DFT results

Task: estimate the PET-OMat-S (machine-learned potential) result for orthorhombic TiTaRh5Pt (space group Pmm2) (remark: without LO-TO splitting).
Answer: top optical phonon 228 cm-1